{"compound": "the reaction cyclo[C(CH2CH3)CH2CH2CH2CH]* → cyclo[C(CH2CH3)CH2CH2CHCH]* + H* on Ni(111)", "method": "RPBE//rev-vdW-DF2", "remark": "the reactant is unbound in this method, so this means little", "E_a from the adsorbed reactant [eV]": 0.33}
{"compound": "the reaction CH2CHCCH2O* + O* → CHCHCCH2O* + OH* on Ru(10-11)", "method": "rev-vdW-DF2", "remark": "not checked against measurements", "reaction energy with each species adsorbed separately [eV]": 0.35}
{"compound": "C substituting for one Ir atom at a depth of 1.8 Å in Ir(100)", "system": "C moves off-site on relaxation", "method": "rev-vdW-DF2", "remark": "this method missed its lab check on pure metals; the real surface reconstructs, unlike this one", "reaction energy for C substitution on the Ir site, consuming CH4(g) and producing 2 H2(g) and Ir(s) [eV]": 2.02, "solute segregation energy (zero at the corresponding site 3.8 Å deep, negative where this site is more stable) [eV]": -2.40}
{"compound": "the gas-phase dissociative ionization e⁻ + Ru(MeCp)H → RuH + MeCp⁺ + 2 e⁻", "method": "B2GP-PLYP-D3(BJ)//ωB97X-D3(BJ)", "remark": "not checked against measurements; a ground state's spin is unsure", "0 K thermochemical limit for the reaction [eV]": 11.97}
{"compound": "vdW bilayer of GaS with zero twist angle and AbbA BccB stacking", "system": "site order bottom to top, uppercase = anion, symmetric double-gate doping, T_el = 300 K, fixed ions, ΔV = V_vac(top) − V_vac(bottom), each extrapolated to the midplane of the outermost atoms", "method": "LDA", "remark": "the same calculation in r2SCAN+rVV10 missed its lab check", "Δφ (3×10¹³ electrons/cm²) [mV]": -6.0}
{"compound": "gas-phase reaction CoCp(CO) + Si(OH)2(OSiH3)2 → CoH(OSi(OH)(OSiH3)2)Cp(CO)", "system": "second reactant: a molecular model of a geminal silanol; surface modeled: silica", "method": "ωB97X-D3(BJ)", "entropy of activation at 298 K with respect to the free reactants (singlet channel, 1 bar standard state) [J/(mol K)]": -217.4, "change in zero-point energy on going from the free reactants to the singlet transition state [kJ/mol]": -2.7}
{"compound": "perovskite NaTaO3", "system": "(001) film at -1% biaxial strain, space group Pnma", "method": "PBEsol", "remark": "not checked against measurements", "energy cost of straining the stress-free cell [meV per formula unit]": 11.5, "average in-plane stress (tensile positive) [GPa]": -2.8}
{"compound": "gaseous MoMeCl2", "system": "name: dichloro(methyl)molybdenum", "method": "CCSD(T)//ωB97X-D3(BJ)", "remark": "not checked against measurements", "VIE [eV]": 8.57, "adiabatic ionisation energy [eV]": 8.39, "VEA [eV]": 1.44, "adiabatic electron affinity [eV]": 2.14, "vertical photodetachment energy of the anion [eV]": 2.65}
{"compound": "wz-GaN with a cation-site Gd concentration of 33.3%", "system": "(0001) thin film under -1% biaxial strain, one quasirandom Ga32Gd16N48 supercell", "method": "r2SCAN+rVV10", "crystal volume per cation-sublattice site [Å^3]": 26.61, "ratio of the c to the a lattice parameter": 1.605, "mean wurtzite internal parameter u": 0.3825, "in-plane film stress, averaged over the two in-plane directions (tensile > 0) [GPa]": -2.3}
{"compound": "LaGa2", "space_group": "P6/mmm", "system": "relaxed using the r2SCAN functional", "method": "PBEsol + Boltzmann transport with a constant mean free path", "remark": "the same calculation in r2SCAN missed its lab check; the lattice has imaginary phonons at 295 K in one or more functionals", "Hall carrier density at 295 K from the absolute value of the average Hall coefficient [×10²² cm⁻³]": 15.4, "carrier Hall mobility normalised to a mean free path of 1 nm at 295 K [cm²/(V s)]": 0.238}
{"compound": "B on N's site beside a vacancy of N in free-standing monolayer h-BN", "method": "dielectric-dependent range-separated hybrid r2SCAN", "remark": "the conduction band edge is a weakly bound state; such values missed their lab check", "donor ionization energy (+/0) [eV]": 5.36, "(0/-) level's depth below the conduction band minimum [eV]": 2.39}
{"compound": "gas-phase reaction SeCl(NMe2) → SeCl + NMe2", "method": "a collision-limit estimate on ωB97M-V//PBE0-D3(BJ)", "remark": "not checked against measurements", "log10 of the upper limit to the high-pressure-limit rate constant (s⁻¹) at 200 °C": -6.2, "log10 of the upper limit to the high-pressure-limit rate constant (s⁻¹) at 300 °C": -1.9, "log10 of the upper limit to the high-pressure-limit rate constant (s⁻¹) at 400 °C": 1.1}
{"compound": "unsupported 16-cation-layer (011) slab cleaved from ferroelectric o-ZrO2 (Pca21)", "system": "polar axis along c, clean surfaces, labeled by the as-cut polarization", "method": "r2SCAN+rVV10", "remark": "not checked against measurements", "polymorph energy of the bulk from which the slab was cut, measured from the monoclinic (P21/c) bulk [meV per cation]": 34.8}
{"compound": "β-Si3N4(0001) with 6.0 NH2 and 6.0 NH per nm²", "system": "band of the wag of NH2 bonded to Hf and Si (the 3rd highest in wavenumber of 3 such; one mode per cell) at the reacting site before the step N-HfCl3* + NH3 → N-HfCl2(NH2)* + HCl (earlier: HfCl4 binds at N-H and loses Cl as HCl), 1.5 nm² cell", "method": "r2SCAN+rVV10", "remark": "not checked against measurements; less sure, as it couples to atoms that were held", "infrared intensity per cell for polarization perpendicular to the surface [km/mol]": 13}
{"compound": "CH2NC* + O* → CHNC* + OH* on Co(0001)", "method": "optB88-vdW//rev-vdW-DF2", "remark": "not checked against measurements", "reaction energy with each species adsorbed separately [eV]": 0.40}
{"compound": "LuPtSi", "space_group": "Pnma", "system": "r2SCAN structure, axes b < a < c", "method": "r2SCAN + Boltzmann transport with a constant mean free path", "remark": "not checked against measurements", "transverse orbital magnetoresistance ratio averaged over three axes for field times mean free path of 100 T nm [%]": 2.3, "transverse orbital magnetoresistance ratio averaged over three axes for field times mean free path of 1000 T nm [%]": 49, "orbital magnetoresistance with field parallel to current (average of three axes, B times mean free path = 100 T nm) [%]": 1.4, "orbital magnetoresistance with field parallel to current (average of three axes, B times mean free path = 1000 T nm) [%]": 25}